First-principles data

- gas-phase elimination of an atomic chlorine anion from CrOCl4⁻ to leave CrOCl3: ωB97M-V//ωB97X-D3(BJ) (remark: not checked against measurements) 0 K dissociation energy 2.26 eV
- MoCl3⁻ formation by gas-phase elimination of atomic S from MoSCl3⁻: ωB97M-V//ωB97X-D3(BJ) (remark: not checked against measurements; unsure, as CCSD(T) disagrees) 0 K dissociation energy 4.50 eV
- gas-phase dissociation Sn(NEtMe)⁺ → Sn + NEtMe⁺ (rearranged): ωB97M-V//ωB97X-D3(BJ) (remark: not checked against measurements; an atom's spin-orbit lowering may be too small) 0 K dissociation energy 1.52 eV
- gas-phase dissociation ZnCl(StBu)⁻ → Zn(StBu) + Cl⁻: ωB97M-V//ωB97X-D3(BJ) (remark: not checked against measurements) 0 K dissociation energy 1.78 eV
- gas-phase dissociation SeCl(NEtMe)⁻ (in loosely held pieces) → Se(NEtMe)⁻ + Cl: ωB97M-V//ωB97X-D3(BJ) (remark: not checked against measurements) 0 K dissociation energy 2.80 eV
- CFCl2I⁺ → Cl⁺ + CFClI in the gas phase: ωB97M-V//ωB97X-D3(BJ) (remark: not checked against measurements) 0 K dissociation energy 6.31 eV
- gas-phase dissociation PH(NMe2)⁻ → P(NMe2)⁻ + H: ωB97M-V//ωB97X-D3(BJ) (remark: not checked against measurements) 0 K dissociation energy 3.26 eV
- the gas-phase dissociation CH2FCl⁻ (in loosely held pieces) → CHFCl⁻ + H: ωB97M-V//ωB97X-D3(BJ) (remark: not checked against measurements) 0 K dissociation energy 3.32 eV